DFT results

Y3Zn2In3 (Cmcm, No. 63) / r²SCAN / magnetic moment per atom: 0.11 Bohr magnetons per atom